First-principles data

crystal; space group; theory; result
BiMgO3; R3; r2SCAN meta-GGA; "single-particle level of the hole polaron measured from the VBM 1.04 eV; self-trapping energy EST of a hole 0.44 eV"
Hf3SnO8; I-42m; r2SCAN meta-GGA; "single-particle level of the hole polaron measured from the VBM 2.53 eV; self-trapping energy EST of a hole 0.77 eV"
tetrasulfur dinitride; P42nm; r²SCAN+rVV10; "single-particle level of the hole polaron measured from the VBM 0.44 eV; self-trapping energy EST of a hole 0.16 eV"
Pb3(BO3)2; C2/m; r²SCAN+rVV10; "single-particle level of the hole polaron measured from the VBM 1.03 eV; self-trapping energy EST of a hole 0.373 eV"
Sc3Ga5O12; Ia-3d; r2SCAN meta-GGA; "single-particle level of the hole polaron measured from the VBM 2.40 eV; self-trapping energy EST of a hole 0.66 eV; energy level above the VBM of a hole self-trapped on O 2.40 eV"
CaGa4O7; C2/c; r2SCAN meta-GGA; "single-particle level of the hole polaron measured from the VBM 2.22 eV; self-trapping energy EST of a hole 0.83 eV"
Zr3SnO8; P-43m; r2SCAN meta-GGA; "single-particle level of the hole polaron measured from the VBM 1.83 eV; self-trapping energy EST of a hole 0.70 eV; energy level above the VBM of a hole self-trapped on O 1.83 eV"
Sr4Ta2O9; P-3c1; r2SCAN meta-GGA; "single-particle level of the hole polaron measured from the VBM 2.30 eV; self-trapping energy EST of a hole 0.907 eV"
Ca3GeN3; R-3; r2SCAN meta-GGA; "single-particle level of the hole polaron measured from the VBM 0.74 eV; self-trapping energy EST of a hole 0.23 eV"
KSr4(BO3)3; Ama2; r2SCAN meta-GGA; "single-particle level of the hole polaron measured from the VBM 2.40 eV; self-trapping energy EST of a hole 1.13 eV"
YAsO3; R3m; r2SCAN meta-GGA; "single-particle level of the hole polaron measured from the VBM 1.89 eV; self-trapping energy EST of a hole 0.829 eV"
beta-lithium phosphate; -; r2SCAN meta-GGA; "single-particle level of the hole polaron measured from the VBM 2.61 eV; self-trapping energy EST of a hole 0.95 eV"